dielectric-dependent range-separated hybrid r²SCAN predicts that a vacancy of In beside a vacancy of Se in free-standing monolayer InSe (remark: the defect holds the carrier little better than the perfect sheet does; such values missed their lab check) has a trap level Et − Ev (+2/+1) of -0.19 eV, a trap depth Ec − Et (+2/+1) of 3.37 eV and a (+2/+1) charge transition level relative to the vacuum level of -7.14 eV.